When ZnBe(SeCN)4 [I-4] is calculated with DFT (r2SCAN), the ΔE_f is 0.0 eV/atom.